At the harmonic transition-state theory on RPBE//rev-vdW-DF2 level, the surface step AlH3(N(CH3)3)* → H* + AlH2(N(CH3)3)* on F-precovered Mo(110) (10.7 F per nm²) (supercell area of 1.12 nm²) (remark: the layer has a lower arrangement that the search missed; the layer rearranges into a higher form than its reference, and a lower one may exist; may be too fast, as any rise to the separated fragments isn't counted) shows a log10 of the reactive sticking coefficient at 300 °C, neglecting site blocking by the layer of 0.0.

According to r2SCAN+rVV10 + harmonic transition-state theory on rescaled rev-vdW-DF2 geometries and vibrations, N migration toward the Co/Si-terminated (100) face of CoSi from just beneath it (N adlayer at 5.1 at./nm² (4 at./cell), only the most weakly held atom starting below the surface, from its energetically preferred site within a depth of 2.15 Å to its preferred surface site) (remark: not checked against measurements; the slab may have a lower magnetic state; magnetic, but relaxed without spin; the saddle leads to a state with a displaced host atom) has a log10 of the rate coefficient in 1/s at 200 °C of 9.6, a log10 of the rate coefficient in 1/s at 300 °C of 10.2 and a log10 of the rate coefficient in 1/s at 400 °C of 10.7.

According to HSE06 on r2SCAN geometries, an In atom (bonded to 5 O; to 6 O without the defect; 3.80 Å from the defect) at interstitial H (charge -1; as a hydroxyl; nearest metals In at 2.3 Å, In at 2.5 Å, Zn at 2.5 Å, Zn at 2.6 Å and Zn at 2.7 Å) in amorphous In-Ga-Zn oxide (In:Ga:Zn = 2:1:3) (remark: such values missed their lab check, which had only other elements; a learned potential made the glass; metals trap two of the electrons, and in HSE06 such forms are almost never as stable as charge +1) has a ¹¹⁵In NMR quadrupolar coupling parameter C_Q of 145 MHz.

At the r2SCAN meta-GGA level, an extra Rh atom in amorphous Nb2O5 (charge +3, mean over cells) (remark: not checked against measurements; a learned potential made the glass) shows an energy barrier to migrate 10 Å from the most stable site of 2.61 eV.

At the DD-PBE0 on HSE06 geometries level, Si incorporated on the Al sublattice (SiAl) in theta-Al2O3 (charge 0, spin 1/2, on the Al site with 4 O at a mean 1.77 Å, about C1 symmetry, nucleus: Al with 4 O at 1.77 to 1.83 Å, 2.56 Å from the atom with the most spin) (remark: this charge is never the stable one) shows a ²⁷Al C_Q of 5.97 MHz and a spin density integrated over the atom's Voronoi cell of 0.170 electrons.

According to r2SCAN+rVV10, the reaction Si-O + CH3OH → Si-OCH3 + H-O of one molecule with one Si-O bond in amorphous Si-O-C network in which 9% of the atoms are C and none are H (model stoichiometry Si42C10O64) (at a typical Si–O–Si linkage of 131°, breaking bond 1.67 Å, target Si bonded to 3 O and 1 C, leaving O to 2 Si) (remark: this method missed its lab check on reaction energies; the glass is a bond-switching model) has a reaction energy ΔE referenced to the isolated molecule and the bare glass, negative if favorable of 0.43 eV.

At the harmonic transition-state theory on optB88-vdW//rev-vdW-DF2 level, HCOOH* decomposition to COOH* + H* over Ru(10-15) in the presence of coadsorbed ethylcyclopentadienyl (EtCp) at 1.8 nm⁻² (supercell area of 1.69 nm²) (remark: the same calculation in rev-vdW-DF2 missed its lab check on clean surfaces' barriers; any barrier to entering the layer is left out; the saddle is mainly another motion than the bond's breaking) shows a log10 of the reactive sticking coefficient at 300 °C, neglecting site blocking by the layer of 0.0.

At the HSE06 on r2SCAN geometries level, the O atom (of those within 4 Å) whose 1s level changes most at interstitial H (charge -1) in amorphous In-Ga-Zn oxide (In:Ga:Zn = 1:3:2) (remark: such values missed their lab check; a learned potential made the glass; some sites aren't minima in HSE06; some sites include a lasting rearrangement of the glass; most sites probably have a lower form) shows a 31-site mean of the magnitude of C_Q = eQV_zz/h for O-17 of 4.03 MHz, a minimum magnitude of the ¹⁷O quadrupolar coupling constant C_Q over 31 sites of 1.58 MHz, a largest absolute ¹⁷O quadrupole coupling constant C_Q among 31 sites of 6.58 MHz, a standard deviation (1σ) of the magnitude of the ¹⁷O quadrupolar coupling constant C_Q over 31 sites of 1.41 MHz, an unsigned ¹⁷O QCC (C_Q), avg. of the 8 O(2 Ga, 1 Zn) sites of 5.45 MHz and an unsigned ¹⁷O QCC (C_Q), avg. of the 3 O(2 Ga, 2 Zn) sites of 2.91 MHz.

According to r2SCAN on HSE06 geometries, Pd on Ti's site in rutile TiO2 (P42/mnm) (charge -2, spin 1, about D2h symmetry, nucleus: Ti with 6 O at 1.86 to 2.01 Å, 2.93 Å from the atom with the most spin, mean of 2 alike) has a spin density integrated over the atom's Voronoi cell of 0.001 electrons.

At the PBEsol ΔSCF on r2SCAN+rVV10 geometries level, a surface O atom (bonded to 5 La; 3.3 Å below the adsorbate-free surface's top heavy atom) beside the adsorbed product of the step O-H* + AlMe3 → O-AlMe2* + CH4 on hydroxylated h-La2O3(0001) with 10.0 OH nm⁻² (coverage 0.83 × 10¹⁴ cm⁻²) (remark: its lab check passed, but had no case like this; one of several forms of this termination; the surface is metastable, as it has a lower form; the product may have lower forms; a little less sure, as it converged slowly) shows a BE(O 1s) relative to E_vac of the surface prior to adsorption (single-line experimental calibration) of 531.89 eV.

At the r2SCAN meta-GGA level, an O atom (bonded to 3 In and 1 Ga; 3.33 Å from the defect) at an O vacancy (charge 0; the missing O was bonded to 2 In and 2 Ga; nearest metals Ga at 1.5 Å, In at 1.8 Å, In at 2.2 Å, Ga at 2.5 Å and Ga at 3.7 Å) in amorphous ternary oxide containing indium and gallium in a mole ratio of 1 to 2 (remark: such values missed their lab check; a learned potential made the glass) shows a C_Q (e²qQ/h) of ¹⁷O of 2.81 MHz and an EFG tensor asymmetry of 0.57.

At the r2SCAN meta-GGA level, polar orthorhombic (Pca21) HfO2 with Al on 6.25% of the cation sites and Ta on 6.25% of the cation sites (clamped to the polar phase's (001) plane at 0% biaxial strain, in its own lowest orientation, one quasi-random Hf28Al2Ta2O64 cell) (remark: not checked against measurements) shows a ΔE vs. polar Pca21 film of 0.0 meV per formula unit.